First-principles data

Q: What does M06-SX give for rock salt tantalum(IV) carbide?
A: The mean density of states in a window of roughly ±0.4 eV centred on EF is 0.224 states/eV per atom.

Task: estimate the r2SCAN meta-GGA result for Hf2Ti3MoN6 (space group P-3m1, #164).
Answer: mean density of states in a window of roughly ±0.4 eV centred on EF 0.480 states/eV per atom

Q: What does rVV10 give for MnCo2Ga3 (space group P4/mmm)?
A: The mean density of states in a window of roughly ±0.4 eV centred on EF is 0.516 states/eV per atom, the spin polarization near EF is -9.41 % and the largest single-site spin moment (m_max) is 2.244 Bohr magnetons.

Q: What does optB88-vdW give for Ti4Ta4SiGe3 (space group Amm2, #38) (+2.4% biaxial strain parallel to (100), zero out-of-plane strain)?
A: The mean density of states in a window of roughly ±0.4 eV centred on EF is 0.660 states/eV per atom.

Q: What does r2SCAN+SOC give for La2W4SiGe3C2 (space group I4mm, #107)?
A: The mean density of states in a window of roughly ±0.4 eV centred on EF is 0.395 states/eV per atom and the mixing enthalpy with respect to P4/mmm LaW2Si2C and P4/mmm LaW2Ge2C is -2.655 meV/atom.

Task: estimate the DFT (PBEsol) result for ZrTiN2 (space group P-6, #174).
Answer: mean density of states in a window of roughly ±0.4 eV centred on EF 0.585 states/eV per atom

Q: What does r2SCAN meta-GGA give for HgSb2 (space group P-3m1, #164)?
A: The mean density of states in a window of roughly ±0.4 eV centred on EF is 0.298 states/eV per atom.

Task: estimate the optB88-vdW result for Si6GeCSn4 (space group C2, #5) ((001)-plane biaxial strain: +1.2%).
Answer: mean density of states in a window of roughly ±0.4 eV centred on EF 0.141 states/eV per atom

Q: What does r2SCAN+SOC give for La3Y2LuSe3S3 (space group Cm, #8)?
A: The mean density of states in a window of roughly ±0.4 eV centred on EF is 0.436 states/eV per atom and the mixing enthalpy with respect to R3m LaYSeS and R3m LaLuSeS is 1.469 meV/atom.

Task: estimate the SG4 result for V2Ni (space group C2/m, #12).
Answer: mean density of states in a window of roughly ±0.4 eV centred on EF 1.047 states/eV per atom

Task: estimate the DFT-LDA result for LaInSi2 (space group P-3m1, #164).
Answer: mean density of states in a window of roughly ±0.4 eV centred on EF 0.351 states/eV per atom

Q: What does r2SCAN+SOC give for Ti4ZrV3C4 (space group R3m, #160)?
A: The mean density of states in a window of roughly ±0.4 eV centred on EF is 0.740 states/eV per atom.

Q: What does WC give for LuZrTi4Co6 (space group I4/mmm, #139)?
A: The mean density of states in a window of roughly ±0.4 eV centred on EF is 1.027 states/eV per atom, the spin polarization near EF is 3.33 % and the largest single-site spin moment (m_max) is 0.769 Bohr magnetons.

Q: What does HSE06 hybrid DFT give for AuNi2Si (space group I4/mcm)?
A: The mean density of states in a window of roughly ±0.4 eV centred on EF is 0.333 states/eV per atom.

Task: estimate the DFT (PBEsol) result for Mn4Zn3GaSi4 (space group Amm2) (on the lattice of Mn4Zn3GaGe4).
Answer: mean density of states in a window of roughly ±0.4 eV centred on EF 0.476 states/eV per atom, spin polarization near EF -20.66 % and largest single-site spin moment (m_max) 2.025 Bohr magnetons

Task: estimate the rev-vdW-DF2 result for Ag2Cu2Al5In3 (space group Fmm2, #42).
Answer: mean density of states in a window of roughly ±0.4 eV centred on EF 0.310 states/eV per atom

Task: estimate the BEEF-vdW result for Fe6MnPdB4 (space group Amm2, #38).
Answer: mean density of states in a window of roughly ±0.4 eV centred on EF 0.717 states/eV per atom, spin polarization near EF -16.67 %, largest single-site spin moment (m_max) 2.321 Bohr magnetons and mixing enthalpy with respect to Fmm2 Fe3MnB2 and Fmm2 Fe3PdB2 -4.506 meV/atom

Task: estimate the DFT-LDA result for HfRu4VN6 (space group P3m1, #156).
Answer: mean density of states in a window of roughly ±0.4 eV centred on EF 0.533 states/eV per atom

Q: What does DFT (PBEsol) give for Sc3GaO (space group Pm-3m, #221)?
A: The mean density of states in a window of roughly ±0.4 eV centred on EF is 0.616 states/eV per atom.

Task: estimate the DFT-LDA result for MoPt3Zn2 (space group P4/mmm, #123).
Answer: mean density of states in a window of roughly ±0.4 eV centred on EF 0.435 states/eV per atom

Task: estimate the HISS result for Ca3LaFe4C4 (space group I4mm) (-1.5% biaxial strain in the (100) plane).
Answer: mean density of states in a window of roughly ±0.4 eV centred on EF 0.314 states/eV per atom, E(ε) − E(0) 4.841 meV/atom and average in-plane stress (tensile positive) -3.313 GPa

Task: estimate the LDA+SOC result for Ta4V3 (space group P6/mmm).
Answer: mean density of states in a window of roughly ±0.4 eV centred on EF 1.091 states/eV per atom

Q: What does DFT (PBEsol) give for Y4Fe4B3C (space group I4mm) (remark: doubtful: it relaxed to a cell whose proportions differ from the given one's by over 8%)?
A: The mean density of states in a window of roughly ±0.4 eV centred on EF is 0.950 states/eV per atom, the spin polarization near EF is -16.22 %, the Hill shear modulus is 48.37 GPa, the VRH-averaged elastic modulus E is 119.2 GPa, the max. Γ phonon freq. (computed cell) is 596.1 cm⁻¹ and the largest single-site spin moment (m_max) is 0.525 Bohr magnetons.

Q: What does r2SCAN meta-GGA give for YPtAuAg (space group F222, #22)?
A: The mean density of states in a window of roughly ±0.4 eV centred on EF is 0.426 states/eV per atom and the max. Γ phonon freq. (computed cell) is 199.5 cm⁻¹.